[PBEsol] SrZrO2Te in P4/mmm, #123: wavenumber of the lowest-lying optical phonon at the Brillouin zone centre (negative if imaginary) = -144.1 1/cm, ⟨ε∞⟩ = 7.260, zero-frequency electronic refractive index (directional average) = 2.694